Computed values

| compound | space group | system | functional | remark | result |
|---|---|---|---|---|---|
| α-cristobalite SiO2(101) terminated by 4.9 non-geminal single silanol groups per nm² | - | reaction O-SiMe3* + AlMe3 → O-AlMe2* + SiMe4 (inhibitor's displacement; following O-H* + SiMe3(NMe2) → O-SiMe3* + HNMe2; the grafted Si is bonded to one O of the surface), 1.63 nm² cell | r2SCAN+rVV10 | - | ZPE(TS) − ZPE(adsorbed state) 0.00 eV; ΔE_ZPE of the TS with respect to the separated reactants 0.02 eV; change in zero-point energy on adsorption, before reaction 0.01 eV; ΔZPE of reaction (separated reactants → separated products) 0.04 eV |
| the gas-phase dissociative electron attachment e⁻ + Bi(OtBu) → Bi⁻ + OtBu | - | - | B2GP-PLYP-D3(BJ)//ωB97X-D3(BJ) | not checked against measurements | thermochemical reaction threshold ΔE(0 K) 1.36 eV |
| PdAl | P213 | (110) surface, outer planes as cut: AlPd/Pd/Pd/AlPd at depths of 0.0/0.7/1.0/1.7 Å | optB88-vdW//rev-vdW-DF2 | not checked against measurements | surface formation energy (at mid-range chemical potentials) 1.8 J/m2 |
| corundum (Al2O3) | - | N_O–N_O complex, charge -1, spin 1/2, about C1 symmetry, nucleus: Al with 5 O at 1.87 to 2.01 Å and 1 N at 1.98 Å, 1.98 Å from the atom with the most spin | PBEsol on HSE06 geometries | - | site spin magnetisation (Voronoi-cell integration) 0.009 electrons |
| scandium-doped Hf0.5Zr0.5O2 in the polar Pca2_1 phase, Sc on 6.25% of cation sites with compensating V_O on 1.56% of O sites | - | (111) film at -3% biaxial strain, one quasi-random Hf15Zr15Sc2O63 cell, single domain, axis 1 the long one and 3 along the polarization as counted from fluorite | DFT (r2SCAN) | not checked against measurements | second-order elastic constant C44 86 GPa; second-order elastic constant C55 89 GPa; second-order elastic constant C66 126 GPa |
| In2O3 in the amorphous phase | - | O atom (neighbours In at 2.13 Å (which has 6 O), In at 2.13 Å (5 O), In at 2.21 Å (6 O), In at 2.31 Å (5 O); 2.99 Å from the defect) at an O vacancy holding one H (charge +1; as H on metal; the missing O was bonded to 4 In; nearest metals In at 2.2 Å, In at 2.2 Å, In at 2.4 Å, In at 2.6 Å and In at 3.6 Å) | DFT (r2SCAN) | such values missed their lab check; a learned potential made the glass; includes a lasting rearrangement of the glass; the sign means little, as η is near 1 | electric quadrupole coupling constant C_Q of the O-17 nucleus 2.90 MHz; EFG asymmetry parameter η 0.91 |
| surface reaction Al(C2H5)I* → Al(C2H5)* + I* on the Al-terminated γ-TiAl(110) surface | - | - | harmonic transition-state theory on r2SCAN+rVV10//rev-vdW-DF2 | the same calculation in rev-vdW-DF2 missed its lab check on barriers; the slab's lower magnetic state isn't used | log10 of the forward rate coefficient in s⁻¹ at 200 °C 11.8; log10 of the forward rate coefficient in s⁻¹ at 300 °C 11.9; log10 of the forward rate coefficient in s⁻¹ at 400 °C 12.0; log10 of the backward rate constant in site⁻¹ s⁻¹ at 300 °C and unit coverages 11.9 |
| intermediate in the gas-phase ligand metathesis YCl3 + Al(CH3)3 → Y(CH3)Cl2 + Al(CH3)2Cl | - | singlet, with both the old and the new bonds | PW6B95-D3(BJ)//ωB97X-D3(BJ) | not checked against measurements | enthalpy at 298 K with respect to the infinitely separated reactants -140.1 kJ/mol |
| gas-phase dissociative electron attachment e⁻ + GeMe3(SiH3) → GeMe2(SiH3) + CH3⁻ | - | - | r2SCAN-D4//ωB97X-D3(BJ) | not checked against measurements | thermochemical reaction threshold ΔE(0 K) 3.15 eV |
| the aqueous cleavage of the Si-Ge bond of Si(GeH3)3-GeH3 (a cluster model of SiGe) by HF | - | 3 further explicit waters, etchant at 1 mol/L, associative path | ωB97M-V/SMD//B3LYP-D4 | this method missed its lab check | electronic energy ΔE of the prereaction complex referenced to the free reactants -23.7 kJ/mol; electronic energy of the first saddle point (Si–F bond making with 2 H transfers) relative to the separated-reactant asymptote 46.7 kJ/mol; relative electronic energy of the first intermediate (adduct, separated reactants = 0) 36.5 kJ/mol; electronic energy of the bond-cleaved second intermediate (new substituent at the center) measured from the reactants at infinite separation 59.6 kJ/mol; TS3 electronic energy relative to the sum of the isolated reactant energies (2-fold H transfer) 70.5 kJ/mol; E_elec(PC) rel. to isolated reactants -57.2 kJ/mol |
| Ta replacing one Ni atom at a depth of 0.7 Å in Ni-terminated δ-Ni2Si(100) | - | axes b < a < c | RPBE on rescaled rev-vdW-DF2 geometries | the same calculation in rev-vdW-DF2 missed its lab check on pure metals; a host atom moved far off its site; reference state: a whole plane shifted sideways, so it may depend on the slab's size | E_seg (vs. equivalent site 3.8 Å deep, negative when this site is preferred) 0.10 eV |
| 1e⁻/1H⁺ reduction of [VOF2(H2O)3]⁺(aq) to [VF2(OH)(H2O)3]⁺(aq) | - | - | r2SCAN-D4/SMD//B3LYP-D4 with no outer waters | the same calculation in ωB97M-V/SMD missed its lab check; the method's mean absolute error on like measurements is 0.26 V | standard electrode potential relative to the standard hydrogen electrode (SHE) 0.54 V |
| WC-type NTa | - | point defect Sc_Ta | DFT (PBEsol) | not checked against measurements | V_rel 0.8 Å³; slope of the defect formation energy versus biaxial strain in the (001) plane (tensile positive) -68 meV/%; strain coefficient of the formation energy for uniaxial stress along [100], tension positive -24 meV/% |
| gas-phase dissociation tBuNHNH2 → NHtBu + NH2 | - | parent molecule: tert-butylhydrazine | ωB97M-V//ωB97X-D3(BJ) | not checked against measurements | bond strength (BDE, 0 K) 2.74 eV |
| loss of one H atom from adsorbed SiH2Br2 to the surface, forming SiHBr2* and H*, on Si-terminated MoSi2(112) in the tetragonal phase | - | - | RPBE//rev-vdW-DF2 | - | saddle-point energy with respect to the gaseous reactant 0.61 eV |
| Ta | Im-3m, cubic | Ta-site Si impurity at the edge dislocation (b = 1/2⟨111⟩), Burgers vector 1/2⟨111⟩, line along ⟨112⟩, glide plane (110), one defect per 8.0 Å of line | RPBE on PBEsol geometries | the same calculation in r2SCAN missed its lab check | defect–dislocation interaction energy, with attraction counted as positive 1.00 eV |
| Pt | Fm-3m | free-standing 0.64 nm diameter [110] nanowire, 6 atoms per repeat, 300 K, current along the wire | RPBE on rescaled PBEsol geometries | not checked against measurements | ballistic conductance 6.30 G₀; specific ballistic conductance Gb/A 1.44 ×10¹⁵ S/m²; ballistic conductance per area normalized to the bulk value 0.718; σ/σ_bulk (same constant τ) 0.659; G↑/(G↑ + G↓) in the ballistic limit (↑ = majority spin) 48 % |
| bare TiN(100) surface | - | reaction HfCpCl3 → C5H4Cl3Hf* + H* (by C-H scission, with the H going to the surface's N; HfCpCl3 = trichloro(cyclopentadienyl)hafnium), 1.16 nm² cell | optB88-vdW//r2SCAN+rVV10 | r2SCAN+rVV10 missed its lab check on barriers | activation energy from the adsorbed state 1.08 eV; ΔE‡ relative to the separated reactants -1.35 eV |
| the reaction Ru(tmm)(CO)3(g) + 4 SiH2I2(g) → RuSi(s) + SiI4(g) + 2 C2H4(g) + 2 SiI2(g) + 3 CO(g) + 3 H2(g) | - | tmm: trimethylenemethane | r2SCAN+rVV10//rev-vdW-DF2 | this method missed its lab check, putting depositions too far uphill | reaction energy without zero-point or thermal corrections 4.63 eV; reaction Gibbs energy at 200 °C with all gaseous species at partial pressures of 1 bar 0.46 eV; reaction Gibbs energy at 300 °C with all gaseous species at partial pressures of 1 bar -0.35 eV; reaction Gibbs energy at 400 °C with all gaseous species at partial pressures of 1 bar -1.16 eV |
| the product complex of the gas-phase ligand exchange AlF3 + Al(CH3)2Cl → AlClF2 + Al(CH3)2F | - | singlet | PW6B95-D3(BJ)//ωB97X-D3(BJ) | not checked against measurements | enthalpy at 298 K with respect to the infinitely separated reactants -200.2 kJ/mol |
| InGaZnO4 (amorphous, 6.9 surface OH per nm²) | - | surface Zn atom (bonded to 4 O; 2.5 Å below the adsorbate-free surface's top heavy atom) beside intact adsorbed SiMe2(NMe2)2, coverage 0.86 per nm² | HSE06 ΔSCF on r2SCAN+rVV10 geometries | its lab check passed, but had no case like this; one small patch, and a learned potential made the glass; the surface is metastable, as it has a lower form; its calibration, in a metal, may not carry over; a bond of the surface opens | Zn 2p3/2 BE (vs. E_vac of the adsorbate-free surface, one-point calibration to experiment) 1025.93 eV |
| beta-Ga2O3 | - | F_O–N_O complex, charge +1, spin 1/2, on the O site with 3 Ga at a mean 1.91 Å and the O site with 3 Ga at a mean 1.87 Å, about C1 symmetry, nucleus: F with 2 Ga at 1.92 to 2.17 Å, part of the defect, 2.89 Å from the atom with the most spin | PBEsol on HSE06 geometries | in a test radical the isotropic part was over 25% off the all-electron value | ¹⁹F isotropic hyperfine interaction A_iso -6.59 MHz; ¹⁹F dipolar hyperfine coupling T (A∥ = A_iso + 2T) 6.45 MHz |
| In3AlAs4 | P-43m | N on As's site, an ordered alloy, in the growth that favours it most, with chemical potentials relative to the elements of -2.13 eV for N and 0 eV for As | r2SCAN+rVV10 with HSE06 band edges | the defect may not keep this charge in a larger cell; not checked against measurements | defect formation energy of the -1 charge state for EF at the valence band edge 5.10 eV |
| gas-phase dissociation Cu(OH)(dmap) → Cu(OH) + dmap | - | dmap: 1-dimethylamino-2-propoxo | PBE0-D3(BJ)//ωB97X-D3(BJ) | not checked against measurements | bond strength (BDE, 0 K) 3.23 eV |